DFT results

Within sX-LDA, a (010) slab of Al₂O₃ (C2/c) (11.5 Å thick film) is found to have an ionization potential (IP) of 8.51 eV.
Within PBEsol, a (110) slab of zinc-blende CuI (6.3 Å thick film) is found to have an ionization potential (IP) of 4.83 eV. When CuI (F-43m) is measured, the ionisation energy is 5.2 eV.
Within BLYP, the (11-20) surface of K2PbSnAs2 (P3m1) (4.2 Å film) is found to have an ionization potential (IP) of 3.26 eV.
A (112̄0) slab of Ga₄NP₃ (P3m1) (9.2 Å thick film) was studied in HSE06, where its ionization potential (IP) equals 5.74 eV.